CoSi in P63/mmc by LDA (remark: doubtful: it includes the strain energy of another functional's geometry) -> relative total energy (P213 phase taken as zero) 266.4 meV atom⁻¹